Calculated properties

NbCo4Cu in F-43m by DFT-r2SCAN → net magnetic moment μ 0.91 μB/atom
yttrium molybdenum oxide (Y2MoO2) in I4/mmm by PBEsol+SOC → net magnetic moment μ 0.75 μB/atom
Pu-Ga compound PuGa2 in P6/mmm by DFT-r2SCAN → net magnetic moment μ 1.88 μB/atom
iron cobalt aluminum silicide (Fe2Co2Al3Si) in P4mm, 2 + 2 superlattice by MGGAC → net magnetic moment μ 0.14 μB/atom
zirconium vanadium telluride (ZrVTe4) in P-3m1, 1 + 1 superlattice by BEEF-vdW → net magnetic moment μ 0.21 μB/atom
Fe-Pt-Ni-Cu compound FePtNiCu in I-4m2 by DFT-r2SCAN → net magnetic moment μ 1.04 μB/atom
B2 NdHg by DFT (LDA) → net magnetic moment μ 2.00 μB/atom
Mn4Al2InGa in P4/mmm, 2 + 2 superlattice by rVV10 → net magnetic moment μ 1.20 μB/atom
manganese chromium boride (MnCrB4) in P6/mmm, 2 + 2 superlattice by DFT-r2SCAN → net magnetic moment μ 0.80 μB/atom
MnMoIr6 in P-6m2, 1 + 1 superlattice by DFT-r2SCAN → net magnetic moment μ 0.35 μB/atom
Ti-Ag compound TiAg in Pmma by HISS → net magnetic moment μ 0.87 μB/atom
Ir-Fe-Co-Ni compound IrFe2Co2Ni in P21, 2 + 2 superlattice by DFT-PBEsol (remark: doubtful) → net magnetic moment μ 1.34 μB/atom